First-principles data

Calculations on Sc3P2Bi (space group P6_3/mmc, #194) with r²SCAN yield a DOS near EF (about ±0.4 eV) of 0.361 states/eV per atom. With GGA-PBEsol, we obtain for ScLiK2Br6 (space group I4/m, #87) ((001) in-plane biaxial strain of +0.75%) a strain-induced change in total energy of 0.194 meV atom⁻¹ and an average in-plane stress (σxx + σyy)/2 (tensile > 0) of 0.232 GPa.